Simulation summary

According to vdW-DF2, SiH2(NHtBu)2 adsorbed on bare Ir(111) (coverage 0.63 per nm², reacted: split into SiC8H20N2 (on Ir) and 2 × H (on Ir), 2 Si-H bonds opened) (remark: the same calculation in r2SCAN+rVV10 missed its lab check; other products may be lower) has a reactive adsorption energy E_ads vs. gas-phase adsorbate (more negative = stronger binding) of -2.45 eV.
At the r2SCAN on r2SCAN+rVV10 geometries level, the reaction Si-C + HF → Si-F + H-C of one molecule with one Si-C bond in amorphous SiOCN (hydrogen content 11 at.%, cell composition Si₄₀O₄₀N₁₈C₁₀H₁₄) (minimum over the sampled bonds of this type) (remark: the same calculation in r2SCAN+rVV10 missed its lab check on reaction energies; the glass is a bond-switching model) shows an energy of reaction from the separated gas molecule and glass, negative when energetically favored of -3.43 eV.
At the optB88-vdW//rev-vdW-DF2 level, SiHI* → SiH* + I* on the Si-terminated TaSi₂(101̄2) surface (remark: not checked against measurements; the surface itself rearranges) shows a ΔE_r (each adsorbed species calculated separately) of -0.62 eV.
According to DFT (PBEsol), randomly located silicon vacancy defects (V_Si) in VSi₂ (P6₂22, hexagonal) (c = 3.2/100 per lattice site, or 5% relative to Si sites only) has a typical V–V nearest-neighbor distance of 3.04 Å, a typical separation of V from its nearest Si neighbour of 2.46 Å and a typical Si–Si nearest-neighbor distance of 2.46 Å.
At the transition-state theory with Eckart tunneling on CCSD(T)//ωB97X-D3(BJ) level, the gas-phase protolysis Al(CH3)3 + HCOOH → Al(HCOO)(CH3)2 + CH4 (remark: the same calculation in ωB97M-V missed its lab check on rates; in ωB97M-V at 300 °C it's limited by collisions, so only an upper bound; overstated, as the saddle lies below the reactants) shows a log10 k_HPL at 100 °C (k in cm³/molecule/s) of -9.4, a log10 k_HPL at 200 °C (k in cm³/molecule/s) of -9.3, a log10 k_HPL at 300 °C (k in cm³/molecule/s) of -9.4 and a log10 k_HPL at 400 °C (k in cm³/molecule/s) of -9.6.
According to ωB97M(2)//PBE0-D3(BJ), the gas-phase reaction TaCl4 → TaCl3 + Cl (remark: a ground state's spin is unsure) has a DH_298 (bond dissociation enthalpy) of 419.8 kJ/mol.
According to r2SCAN + transition-state theory, O-site vacancy in 2:1 Ga:Zn amorphous oxide (cation atomic ratio) (168-atom model no. 3) (remark: a learned potential made the glass; not checked against measurements) has a log10 D (cm²/s) at 100 °C, E_F at the CBM, with trapping in charge state 0 of -24.4, a log10 D (cm²/s) at 200 °C, E_F at the CBM, with trapping in charge state 0 of -19.4, a log10 D (cm²/s) at 300 °C, E_F at the CBM, with trapping in charge state 0 of -16.1 and a log10 D (cm²/s) at 400 °C, E_F at the CBM, with trapping in charge state 0 of -13.8.
According to r2SCAN molecular dynamics, the recoil ejection of SiCl from the surface of Cl-modified (100) Si (2×1 reconstruction, starting termination of one H per dimer atom, 0.8 Cl-for-H substitutions per nm²) (one run with SiCl recoiling as a unit at an initial 9.692 eV along the outward normal, bound to the surface by 3 Si–Si bonds, its Si starting 1.94 Å below the uppermost atom, 1.18 nm² supercell at 0 K) has an out-of-plane translational kinetic energy of the SiCl group at time 116.77 fs of 0.87 eV and an out-of-plane translational kinetic energy of the SiCl group at time 149.77 fs of 0.60 eV.
According to r2SCAN-D4//ωB97X-D3(BJ), the gas-phase reaction C6H5NH2 + SiCl(OSiH3)3 → HCl + Si(OSiH3)3(NHC6H5) (second reactant: a molecular model of a chloride; surface modeled: silica) (remark: not checked against measurements) has a ΔH_TS (298 K, singlet, step 1 of 2, vs. separated reactants) of 39.8 kJ/mol.
According to HSE06 + Boltzmann transport with a constant relaxation time, Ni₅Sb₂ (C2/m, monoclinic) (r2SCAN-relaxed structure, b < c < a) (remark: the same calculation in r2SCAN missed its lab check on Hall coefficients for a constant mean free path; the mean Hall coefficient's sign depends on the scattering that is assumed) has an ordinary Hall coefficient R_0 in the weak-field limit at 295 K, averaged over directions (negative for electron-like carriers) of 0.175 ×10⁻¹⁰ m³/C.
At the LAK ΔSCF on r2SCAN geometries level, an O atom (neighbours Ga at 1.86 Å (which has 4 O), Zn at 2.03 Å (4 O), Zn at 2.07 Å (4 O), In at 2.30 Å (4 O); 2.62 Å from the defect) at an O vacancy (charge 0; the missing O was bonded to 1 In, 1 Ga and 2 Zn; nearest metals Ga at 1.6 Å, In at 1.7 Å, Zn at 2.4 Å, Zn at 2.5 Å and Zn at 3.5 Å) in amorphous InGaZnO_x (In/Ga/Zn molar ratio 4/1/1) (remark: not checked against measurements; a learned potential made the glass) shows an O 1s core-level binding energy shift relative to the O average in the defect-free film of 0.42 eV.
At the r2SCAN-D4//rev-vdW-DF2 level, crystalline SiBr₄ (crystalline molecular solid, P21/c symmetry, primitive-cell Z = 4) (remark: the same calculation in rev-vdW-DF2 missed its lab check on differences between like compounds; melting and decomposition are ignored) shows a common logarithm of the equilibrium vapor pressure in Pa at -50 °C of 2.1, a common logarithm of the equilibrium vapor pressure in Pa at 0 °C of 4.1, a common logarithm of the equilibrium vapor pressure in Pa at 25 °C of 4.9, a common logarithm of the equilibrium vapor pressure in Pa at 50 °C of 5.5 and a sublimation point at 1 Torr of 224 K.